{"formula": "TS of the protolysis TiCl4(g) + PH3(g) → Ti(PH2)Cl3(g) + HCl(g)", "case": "singlet path", "xc": "ωB97X-D3(BJ)", "length of the breaking Ti–Cl bond [Å]": 2.59, "Mayer bond order (MBO) of the Ti–Cl bond being broken": 0.52, "length of the breaking H–P bond [Å]": 1.74, "Mayer bond order (MBO) of the H–P bond being broken": 0.40, "r(Ti–P) for the bond being formed [Å]": 2.49, "Ti–P Mayer bond order (forming bond)": 0.89}